Simulation summary

Task: estimate the SevenNet-0 (machine-learned potential) result for TiRhAs (F4̄3m).
Answer: heat of formation -0.9 eV atom⁻¹

Task: estimate the optB88-vdW result for a neutral Se-on-S antisite (site 1 of 2) in Pb6S2Se3Te (P3m1) (36-atom cell, from the pure elements) (remark: doubtful: it includes the strain energy of another functional's geometry).
Answer: defect formation enthalpy ΔHf 0.4 eV

Task: estimate the r2SCAN+SOC result for the (101̄0) facet of MgLaZn (P6̄2m) (19.1 Å thick).
Answer: WF 2.7 eV

Task: estimate the rVV10 result for a neutral niobium vacancy (V_Nb) (site 3 of 3) in Nb₂SSe₃ (P6̄m2) (36-atom supercell) (remark: doubtful: the cells may differ in a second way, such as a distortion that only some of them made, so their differences needn't come from the stated change).
Answer: density of states within about 0.4 eV of the Fermi energy 0.756 states/eV per atom

Q: What does DFT (r2SCAN) give for the (311) facet of Cu3Au-type Pt₃Sn (3.6 Å thick)?
A: The surface energy is 1.5 J/m2.

Q: What does DFT-PBEsol give for the (010) surface of Rb2WF4Cl2 (C2/m) (12.3 Å film)?
A: The surface energy is 0.3 J/m2.

Task: estimate the MACE-MPA-0 (machine-learned potential) result for TiMnRuSn (F4̄3m).
Answer: GH 86.75 GPa, Young's modulus (Voigt–Reuss–Hill average) 221.7 GPa, elastic tensor component C11 257.7 GPa, elastic tensor component C12 121.0 GPa, elastic tensor component C44 101.7 GPa and Hill-averaged Poisson ratio 0.278

Task: estimate the DFT (r2SCAN) result for the (010) surface of Ca6S5 (C2/m) (6.0 Å film).
Answer: surface energy 1.1 J/m2

Q: What does DFT (r2SCAN) give for a substitutional tin impurity at the bismuth site (Sn_Bi) (8-fold site) in BaCaZnBi₂ (Cmc2₁) (1 of 12 replaced)?
A: The substitutional energy is 0.9 eV.

Task: estimate the DFT (LDA) result for a 2D sheet of V₂Te₃ (C2/m) (2 monolayers).
Answer: density of states within about 0.2 eV of the Fermi energy 0.642 states/eV per atom

Task: estimate the HISS result for the (100) facet of SrPd₂InSi (P4/nmm) (6.5 Å thick).
Answer: density of states within about 0.2 eV of the Fermi energy 0.394 states/eV per atom

Task: estimate the HSEsol result for the (10-10) surface of ScAuSn (P63mc) (11.8 Å film).
Answer: density of states within about 0.2 eV of the Fermi energy 0.286 states/eV per atom

Q: What does DFT-PBEsol give for the (110) facet of MnCo₃Ga₄ (P4/mmm) (9.9 Å thick)?
A: The density of states within about 0.2 eV of the Fermi energy is 0.744 states/eV per atom, the spin polarization near the Fermi level is -8.20 % and the maximum site-projected spin moment is 3.119 Bohr magnetons.

Q: What does DFT (r2SCAN) give for a neutral platinum vacancy (V_Pt) (site 2 of 5) in RuPt₁₄Pd (P4/mmm) (32-atom supercell)?
A: The mean radial displacement of the defect's first coordination shell (positive outward) is -0.064 Å and the displacement d_max of the most displaced host atom is 0.073 Å.

Task: estimate the DFT-PBEsol result for a neutral nitrogen vacancy (V_N) (site 2 of 2) in Al₆N₅P (P31m) (36-atom supercell, elemental reference states).
Answer: defect formation enthalpy ΔHf 5.1 eV

Q: What does hybrid DFT (HSE06) give for a neutral magnesium vacancy (V_Mg) in SrMg₂WN₄ (Pmn2₁) (32-atom supercell)?
A: The calculated maximum gap around the Fermi energy is 2.893 eV, the calculated gap between the highest occupied and lowest unoccupied levels is 0.427 eV, the total spin moment per cell is 2 Bohr magnetons and the maximum site-projected spin moment is 0.476 Bohr magnetons.